Computed values

Calculations on a Cl atom (bonded to Hf, and to 2 Mo of the surface) of intact adsorbed HfCp2Cl2 on (110) surface of molybdenum with a 2×1 superstructure of oxygen in threefold hollows at half-monolayer coverage (coverage 0.89 × 10¹⁴ cm⁻²) with RPBE ΔSCF on r2SCAN+rVV10 geometries (remark: not checked against measurements) yield a core-level Cl 2p3/2 binding-energy shift (relative to Cl bonded to Hf in gaseous HfCp2Cl2, after adding the adsorbate-free surface's work function) of -0.27 eV.

With r2SCAN ΔSCF on r2SCAN+rVV10 geometries, we obtain for a Cl atom (in Cl3HOTa; bonded to Ta; Cl-Ta 2.26 Å) of the adsorbed product of the step O-TaCl4* + H2O → O-TaCl3(OH)* + HCl (earlier: TaCl5 binds at O-H and loses Cl as HCl) on α-cristobalite SiO2(101) with 4.9 single silanols per nm² (coverage 0.61 per nm²) (remark: not checked against measurements; the product may have lower forms) a core-level Cl 2p3/2 binding-energy shift relative to Cl bonded to Ta in gaseous TaCl₅, a mean over 5 such atoms of -0.47 eV, an initial-state Cl 2p3/2 core-level shift vs. Cl bonded to Ta in gas-phase TaCl₅, averaged over 5 such atoms of 0.03 eV and a screening-induced part of the Cl 2p3/2 core-level shift relative to the average of 5 Cl atoms bonded to Ta in free TaCl₅ molecules of -0.50 eV.